An ordered monolayer of the phosphonic acid C11H23O3P (R-PO(OH)2 → RPO3H* + ½ H2, R = undec-10-enyl) on bare (110)-oriented tantalum surface (3.72 molecules per nm², 2 per cell) was studied in rev-vdW-DF2, where its count of tail torsion angles in the gauche state equals 0 per cell, its average number of bonds anchoring the adsorbate to the surface equals 3 per molecule and its mean bond length between adsorbate O and surface Ta equals 2.24 Å.
Within rev-vdW-DF2, an ordered monolayer of the phosphonic acid C8H19O3P (R-PO(OH)2 → RPO3H* + H*, R = octyl, H* on a surface anion) on clean GaN(101̄0) surface (3.04 molecules per nm², 1 per cell) (remark: protons moved, so the layer isn't quite the equation's product) is found to have a count of tail torsion angles in the gauche state of 0 per cell, an average number of bonds anchoring the adsorbate to the surface of 2 per molecule and a mean bond length between adsorbate O and surface Ga of 1.85 Å.
An ordered monolayer of the aminosilane C14H16F17NSi (O-H* + R-SiMe2(NMe2) → O-SiMe2R* + HNMe2, R = 1H,1H,2H,2H-perfluorodecyl) on Si(111), with one OH on each top Si atom (3.13 molecules per nm², 2 per cell) was studied in rev-vdW-DF2, where its count of tail torsion angles in the gauche state equals 0 per cell, its average number of bonds anchoring the adsorbate to the surface equals 1 per molecule and its mean bond length between adsorbate Si and surface O equals 1.67 Å.
Within rev-vdW-DF2, an ordered monolayer of the alcohol C18H38O (R-OH → RO* + H*, R = octadecyl, H* on a surface anion) on bare α-Al2O3(1-102) (2.74 molecules per nm², 2 per cell) is found to have a count of tail torsion angles in the gauche state of 0 per cell, an average number of bonds anchoring the adsorbate to the surface of 1 per molecule and a mean bond length between adsorbate O and surface Al of 1.81 Å.